Crystal	Symmetry	Case	Functional	Result
CoSc2Ge6	Amm2	-	DFT (r2SCAN)	crystal density 6.15 g/cm3; E_hull (compound itself excluded from the hull) 64 meV per atom; cohesion energy 4.38 eV/atom; electronic DOS g(EF) 0.41 per eV per atom
Mn13Si2I24 (10-11) surface	P-3	-	r2SCAN+U+rVV10	surface energy γ 0.2 J/m2
AlGa7In2As10	P1	-	hybrid DFT (HSE06)	calculated band-gap energy 1.3 eV
IrZrLiSi	F-43m	-	DFT-PBEsol	formation energy per atom -0.8 eV/atom
ordered Ga0.5Al0.5S	R3m	-	hybrid DFT (HSE06)	calculated direct gap Eg^dir 3.30 eV; calculated band gap including spin-orbit coupling 2.23 eV
Mo3Li2Se4	P1	-	DFT (r2SCAN)	formation energy per atom -0.9 eV/atom
Zr31CrO15N33	P1	-	DFT (r2SCAN)	formation energy per atom -2.3 eV/atom
LuAsO3	Pnma	-	DFT (r2SCAN)	shear modulus G 59 GPa; elastic modulus (E) 152 GPa
Ti9O2N8 (0001) surface	R-3m	-	DFT-PBEsol	workfunction 5.6 eV
ZrNdSb	I4/mmm	-	DFT (r2SCAN)	formation energy per atom -0.9 eV/atom
Ca3NTe	Pm-3m	(211) surface	DFT (r2SCAN)	surface energy γ 0.4 J/m2
InYSe3 (10-17) surface	R3m	-	r2SCAN+rVV10	surface energy γ 0.6 J/m2